Calculated properties

1. 3C-SiC (F-43m), Ba on Si's site: DFT-HSE06 nearest-neighbour distance d_NN of Ba (neighbour: C), charge -1 2.32 Å, distance of the Ba atom from the lattice site, charge -1 0.24 Å